Task: estimate the r2SCAN, from the optical spectrum result for SrCaPd [P2_1/c, no. 14].
Answer: plasma frequency of the conduction electrons 2.59 eV

Q: What does r2SCAN, from the optical spectrum give for Zr6Sn2O [P4/mnc, no. 128]?
A: The plasma frequency of the conduction electrons is 2.27 eV.

Q: What does r2SCAN, from the optical spectrum give for Pd3Te4 [C2/m, no. 12]?
A: The plasma frequency of the conduction electrons is 4.26 eV.

Task: estimate the r2SCAN, from the optical spectrum result for Nd2Zn6Ge3 [P-62m, no. 189] (wavelength: 918, thickness: 10).
Answer: plasma frequency of the conduction electrons 1.86 eV